- initially clean Al(111) with 3.6 O atoms added per nm², recoil ejection of O from the surface, kick along the outward normal to the O atom, which has 3 O-Al bonds to the surface and is outermost, 0.83 nm² cell at 0 K, one trajectory after a recoil of 9.299 eV: r2SCAN molecular dynamics magnetic moment within the O's atomic spheres (at 68.94 fs) 1.29 μB